Simulation summary

a Ge dangling bond (backed by two Ge and one Si) with added OH near the interface of SiO2 on relaxed Si0.25Ge0.75(001), 0.5 Å into the Si0.25Ge0.75 from interface 2 by HSE06 (remark: one site in one model; the passivant doesn't stay bonded at the defect; the defect moves or rebonds away from this site; its rebonding leaves an atom further out short of a bond; its depth differs with its charge) -> total spin magnetization in charge state -1 1 Bohr magnetons, Hirshfeld spin population of the most spin-polarized atom, Ge, charge state -1 0.49 Bohr magnetons
InGaZnO4 in a low-density amorphous state at 5.53 g/cm³, O atom (bonded to 1 In, 1 Ga and 2 Zn; 3.02 Å from the defect) at an O vacancy with one H 2.2 Å away (charge -1; as H on metal; the missing O was bonded to 2 In and 1 Ga; the metals nearest to the vacant site are In at 1.4 Å, In at 1.9 Å, Ga at 2.9 Å, Zn at 3.0 Å and Ga at 3.1 Å) by HSE06 on r2SCAN geometries (remark: such values missed their lab check; a learned potential made the glass; it may ionize in a larger cell; metals trap two of the electrons, and in HSE06 such forms are almost never as stable as charge +1) -> NQCC C_Q for ¹⁷O -3.65 MHz
hydroxylated anatase TiO2(001) at a terminal OH coverage of 4.7 nm⁻², N atom (in C4H12NSi; bonded to 2 C and Si) of the adsorbed product of the step O-H* + SiH2(NEt2)2 → O-SiH2(NEt2)* + HNEt2, surface concentration Γ = 0.78 nm⁻² by r2SCAN ΔSCF on r2SCAN+rVV10 geometries (remark: its lab check passed, but had no case like this; the real surface's full reconstruction is left out; the product may have lower forms) -> N 1s binding energy (referenced to the vacuum level of the adsorbate-free surface, calibrated to one measured line) 403.35 eV
amorphous In-Ga mixed oxide with a molar In-to-Ga ratio of 2:1, O atom (bonded to 2 In and 2 Ga; 2.89 Å from the defect) at an O vacancy (charge +2; the missing O was bonded to 3 In and 1 Ga; nearest metals In at 2.3 Å, Ga at 2.4 Å, In at 2.5 Å, In at 3.2 Å and Ga at 3.5 Å) by r2SCAN (remark: not checked against measurements; a learned potential made the glass; without the cell's charged background, about 0.2 eV higher per unit of positive charge; with the core hole its sign may differ) -> initial-state O 1s core-level shift (CLS) from the mean O binding energy in the defect-free film 0.47 eV, ΔEB(O 1s, initial state) with respect to the same site in the defect-free cell 0.20 eV
GaAl3P4 (space group P-43m), Pb on Ga's site, an ordered alloy by DD-RSH-CAM (remark: this method missed its lab check on levels) -> full width at half maximum of the emission band at room temperature for hole capture at charge 0 0.27 eV
ditungsten carbide (space group P-31m), vacancy-assisted Sn migration, substitutional on the W site, paired with V_W by r2SCAN (remark: this method missed its lab check) -> activation energy of diffusion at a fixed vacancy concentration 2.29 eV
β-Ga2O3 (space group C2/m), K on Ga's site, charge +1, spin 3/2, on the Ga site with 4 O at a mean 1.84 Å, about C1 symmetry, nucleus: O with 2 Ga at 1.86 to 1.88 Å and 1 K at 2.31 Å, 3.84 Å from the atom with the most spin by r2SCAN on HSE06 geometries (remark: a lower, rearranged state exists; in a test radical the isotropic part was over 25% off the all-electron value) -> ¹⁷O isotropic hyperfine coupling constant -31.9 MHz, anisotropic ¹⁷O hyperfine coupling constant b (A∥ = a + 2b) -34.3 MHz
luzonite-type Ga3AlAs4, K_Al center, ordered phase of the alloy by HSE06 -> most positive thermodynamically stable charge state 1 e, lower end of the stable charge-state range -2 e
amorphous In-Ga-Zn oxide (In:Ga:Zn = 2:3:1), Ga atom (bonded to 5 O; to 4 O without the defect; 2.47 Å from the defect) at interstitial H (charge +1; as a hydroxyl; nearest metals Ga at 2.4 Å, Ga at 2.5 Å, Ga at 2.9 Å, Ga at 2.9 Å and In at 3.4 Å) by r2SCAN (remark: not checked against measurements; a learned potential made the glass; without the cell's charged background, about 0.2 eV higher per unit of positive charge; with the core hole its sign may differ) -> initial-state Ga 1s core-level shift (CLS) from the mean Ga binding energy in the defect-free film 0.07 eV, ΔEB(Ga 1s, initial state) with respect to the same site in the defect-free cell -0.18 eV
amorphous In-Ga mixed oxide with a molar In-to-Ga ratio of 1:1, Ga atom (neighbours O at 1.84, 1.85 and 1.87 Å; H at 1.65 Å; nearest metal Ga at 2.98 Å; 1.65 Å from the defect) at an O vacancy holding two H (charge 0; as two H on metals; the missing O was bonded to 3 Ga; nearest metals Ga at 1.6 Å, Ga at 2.1 Å, Ga at 2.4 Å, In at 3.3 Å and Ga at 3.4 Å) by LAK on r2SCAN geometries (remark: such values missed their lab check; a learned potential made the glass; includes a lasting rearrangement of the glass) -> ⁷¹Ga quadrupole coupling C_Q (eQV_zz/h) -15.2 MHz, quadrupolar asymmetry parameter ηQ 0.39
ZnF2(110) carrying one additional ZnF2 formula unit, reaction Zn* + 2 F* + 2 HCOOH(g) → Zn(HCOO)2(g) + 2 HF(g) at the added Zn atom (originally bonded to 5 F), lateral cell area of 1.65 nm² by ωB97M-V//r2SCAN+rVV10 (remark: r2SCAN+rVV10 missed its lab check on which materials etch) -> overall reaction energy per removed atom 1.89 eV
all-amorphous HfO2-on-Al2O3 stack, Hf atom (bonded to 8 O at 2.06 to 2.54 Å; 2.7 Å from the defect's centre; 3.0 Å into the amorphous HfO2 from the interface) at interstitial H (charge +1; 1.9 Å into the amorphous HfO2 from the interface) in a stack by PBEsol ΔSCF on HSE06 geometries (remark: atoms' shifts narrowly missed their lab check; one small model of the interface; includes a wider rearrangement of the stack; the frozen core made Hf's shifts 21% too large in test molecules) -> Hf 4f binding energy shift with respect to the same atom without the defect 0.41 eV, Hf 4f ΔBE, initial-state part (with defect minus without, same atom) 0.48 eV, core-hole screening contribution to the Hf 4f shift with respect to the same atom in the absence of the defect -0.07 eV
the reaction N2* → 2 N* on Ru(10-15) precovered with 8.9 NH per nm², 1.35 nm² cell by harmonic transition-state theory on optB88-vdW//rev-vdW-DF2 (remark: the same calculation in rev-vdW-DF2 missed its lab check on clean surfaces' barriers; the barrier may be too high, as the path starts above the reactants' lowest state) -> log₁₀ of the forward rate constant kf (s⁻¹) at 200 °C 0.3, log₁₀ of the forward rate constant kf (s⁻¹) at 300 °C 2.3, log₁₀ of the forward rate constant kf (s⁻¹) at 400 °C 3.7, log10 γ (reaction probability per gas-phase collision with the surface, no blocking by the layer, 300 °C) -12.2
monoclinic zirconia (space group P21/c), nearest-neighbor Si_Zr–C_O pair, charge -1, spin 1/2, on the O site with 4 Zr at a mean 2.21 Å, about C1 symmetry, nucleus: Zr with 6 O at 2.07 to 2.31 Å and 1 C at 2.57 Å, 2.57 Å from the atom with the most spin by HSE06 (remark: this charge is never the stable one) -> quadrupolar coupling constant of ⁹¹Zr -30.6 MHz, electric field gradient asymmetry parameter 0.23, spin density integrated over the atom's Voronoi cell 0.017 electrons, spin-up minus spin-down s occupation in the atom's PAW sphere 0.002 electrons, net p-electron spin within the atom's projector augmented-wave sphere 0.001 electrons, d-orbital spin population in the atom's PAW sphere 0.006 electrons
α-Al2O3 (space group R-3c), Na on Al's site, charge +1, spin 3/2, about C3 symmetry, nucleus: Al with 6 O at 1.78 to 2.03 Å, 1.96 Å from the atom with the most spin, mean of 3 alike by HSE06 (remark: the ground state is unsure; the isotropic part lacks core polarization) -> ²⁷Al Fermi contact coupling A_iso -5.31 MHz, axial part b of the aluminum-27 hyperfine interaction (A∥ = A_iso + 2b) 0.31 MHz
elementary step Al(CH3)3F(ads) + ZrF3(ads) → Al(CH3)2F(ads) + Zr(CH3)F3(ads) on Al-terminated D0_23 ZrAl3(110) by rev-vdW-DF2 (remark: this method puts whole depositions too far uphill) -> reaction energy relative to isolated adsorbed species, without coadsorbate interactions -1.09 eV
amorphous In-Ga-Zn-O (In:Ga:Zn = 1:3:6), Zn atom (bonded to 5 O; 3.50 Å from the defect) at interstitial H (charge -1; as a hydroxyl; nearest metals Zn at 2.3 Å, Zn at 2.3 Å, Zn at 2.6 Å, Zn at 2.7 Å and In at 2.8 Å) by r2SCAN (remark: not checked against measurements; a learned potential made the glass; metals trap two of the electrons, and in HSE06 such forms are almost never as stable as charge +1; without the cell's charged background, about 0.2 eV higher per unit of positive charge; with the core hole its sign may differ) -> initial-state Zn 1s core-level shift (CLS) from the mean Zn binding energy in the defect-free film -0.03 eV, ΔEB(Zn 1s, initial state) with respect to the same site in the defect-free cell 0.09 eV
Ge_i in amorphous Ni55W45, initial guess: largest voids, structure relaxed, mean across sites by PBEsol on r2SCAN geometries (remark: not checked against measurements; a learned potential made the glass) -> heat of solution relative to bulk Ge -0.35 eV
clean Mo(110) surface, surface Mo atom (bonded to 10 Mo, and to Ti and Br of the adsorbate; 0.1 Å below the adsorbate-free surface's top heavy atom; one of 2 alike) beside intact adsorbed TiBr4, surface concentration Γ = 0.89 nm⁻² by RPBE ΔSCF on r2SCAN+rVV10 geometries (remark: its lab check passed, but had no case like this; partly dissociated, with a bond stretched by over 18%; at best metastable, as a reacted form is lower) -> binding energy of the Mo 3d5/2 photoemission line (zero at the Fermi level, calibrated using one measured line) 227.48 eV, Mo 3d5/2 binding energy shift relative to the substrate peak -0.42 eV
H interstitial in an amorphous In-Ti mixed oxide (In:Ti = 5:1 by moles of metal), independent structural model 3 with 155 atoms by HSE06 (remark: a learned potential made the glass; the activation energy is too high, to judge by measurements on In-Ga-Zn oxides) -> long-range migration enthalpy Em from the ground-state site, q = +1 1.35 eV
germanium, nearest-neighbor N_Ge–Al_Ge pair, at the measured lattice, charge -1, spin 1/2, about Cs symmetry, nucleus: Ge with 4 Ge at 2.44 to 2.45 Å, 2.45 Å from the atom with the most spin, mean of 2 alike by HSE06 (remark: this charge is never the stable one; the isotropic part lacks core polarization) -> a_iso(⁷³Ge) -5.68 MHz, anisotropic ⁷³Ge hyperfine coupling constant b (A∥ = a + 2b) -2.00 MHz
otherwise clean AlN(10-10), reaction GaCl2* + H* → GaCl* + HCl(g) (elimination from an adsorbed fragment; the group's Cl leaves with the other site's H) at two bonded surface atoms (Al-H and N-GaCl2), periodic cell with a 1.23 nm² cross section by rev-vdW-DF2//r2SCAN+rVV10 (remark: not checked against measurements; the products lie above the transition state; the saddle covers only part of the step; the surface rearranged as it relaxed) -> activation energy Ea 0.13 eV, overall Ea (max. rise from any state to a later state, incl. desorption) 1.91 eV
elementary reaction ZrF4(ads) + SiI3(ads) → ZrF3(ads) + SiFI3(ads) on the Si-terminated (021) surface of ZrSi2 in the c < a < b setting by optB88-vdW//rev-vdW-DF2 (remark: the same calculation in rev-vdW-DF2 missed its lab check; further bonds break past the saddle) -> activation energy relative to the separately adsorbed reactants 0.90 eV
the reaction 1.362 W(s) + CH3OH(g) → 0.02128 W17O47(s) + WC(s) + 2 H2(g) by RPBE//rev-vdW-DF2 (remark: not checked against measurements) -> ΔE_elec of reaction -0.60 eV, Gibbs free energy of reaction at 200 °C and 1 bar partial pressure of each gas -1.29 eV, Gibbs free energy of reaction at 300 °C and 1 bar partial pressure of each gas -1.35 eV, Gibbs free energy of reaction at 400 °C and 1 bar partial pressure of each gas -1.41 eV
alpha-quartz silica, nearest-neighbor F_O–C_Si pair, spin magnetic moments of 0 and 1 μB in charge states +1 and 0, respectively, metastable in charge state 0 by HSE06 (remark: such energies were too low in their lab check) -> photon energy of vertical emission on electron capture at charge +1, if radiative 0.65 eV, vertical photoionisation energy for electron release from charge state 0 5.21 eV, vertical emission energy for radiative hole capture at charge state 0 2.61 eV, E_abs for hole photoemission to the valence band from q = +1 (vertical) 7.17 eV
Al2SiO5 (amorphous), reaction Si-O + H2 → Si-H + H-O of one molecule with one Si-O bond, scission of one typical 1.62 Å bond, first shell of attacked Si: 5 O, of departing O: 1 Si + 2 Al, O-centered angles involving this bond 93° and 132° by r2SCAN+rVV10 (remark: a learned potential made the glass; other bonds change too; the attacked bond doesn't fully break) -> ZPE correction to the reaction energy (from the gas-phase molecule and pristine glass) 0.29 eV
hydroxylated monoclinic HfO2(001) surface (7.6 bridging OH/nm²), surface Hf atom (bonded to 6 O, and to O of the adsorbate; 1.1 Å below the adsorbate-free surface's top heavy atom) beside adsorbed atomic O, surface concentration Γ = 0.95 nm⁻² by HSE06 ΔSCF on r2SCAN+rVV10 geometries (remark: its lab check passed, but had no case like this; its calibration, in a metal, may not carry over; less sure for a transition metal in a compound) -> Hf 4f7/2 binding energy (referenced to the vacuum level of the adsorbate-free surface, calibrated to one measured line) 21.53 eV
bare SnO2(110) in the rutile structure, ordered monolayer of the carboxylic acid C13H10O2 (R-COOH → RCOO* + H*, R = biphenyl-4-yl, H* on a surface anion), Γ = 2.33 molecules nm⁻², 1/cell by optB88-vdW on rev-vdW-DF2 geometries (remark: not checked against measurements; sensitive to the slab's thickness) -> monolayer formation energy per molecule from the uncoated substrate and the vapor (negative values favorable) -3.26 eV
OH-terminated amorphous Ta2O5 (4.7 OH nm⁻²), C atom (in C2H5Al; bonded to 2 H, C and Al) of the adsorbed product of the step O-H* + O-AlEt2* → (O)2AlEt* + C2H6 (earlier: AlEt3 monomer binds at O-H and loses Et as C2H6), surface concentration Γ = 0.79 nm⁻² by r2SCAN ΔSCF on r2SCAN+rVV10 geometries (remark: not checked against measurements; one small patch, and a learned potential made the glass; the surface is metastable, as it has a lower form; the product may have lower forms) -> XPS chemical shift of C 1s with respect to C bound to 2 H, C and Al in gaseous triethylaluminium -1.20 eV, initial-state contribution to the C 1s core-level shift relative to C bonded to 2 H, C and Al in gaseous AlEt3 -0.28 eV, final-state (screening) contribution to the C 1s core-level shift relative to C bonded to 2 H, C and Al in gaseous AlEt3 -0.92 eV
gas-phase protolysis Nb((CH3)3CN)(N(CH3)2)3 + H2O2 → Nb((CH3)3CN)(N(CH3)2)2(OOH) + HN(CH3)2 by PBE0-D3(BJ)//ωB97X-D3(BJ) (remark: the same calculation in ωB97M-V missed its lab check on transition metals' reaction enthalpies) -> H(products) − H(reactants) at 298 K -61.9 kJ mol⁻¹
a-In2O3, O atom (bonded to 4 In; to 3 In without the defect; 2.75 Å from the defect) at an O vacancy holding two H (charge 0; as two H on metals; the missing O was bonded to 4 In; nearest metals In at 2.0 Å, In at 2.2 Å, In at 2.3 Å, In at 2.4 Å and In at 3.3 Å) by r2SCAN (remark: such values missed their lab check; a learned potential made the glass) -> NQCC C_Q for ¹⁷O 3.39 MHz, quadrupolar asymmetry parameter ηQ 0.11
(11-20) facet of α-AlF3, reaction AlI2* + F* + HI(g) → AlI3* + HF(g) at a top Al atom (originally bonded to 5 F), lateral cell area of 1.39 nm² by r2SCAN+rVV10 (remark: not checked against measurements; a state may be metastable) -> reaction energy ΔE for taking up the ligand 1.30 eV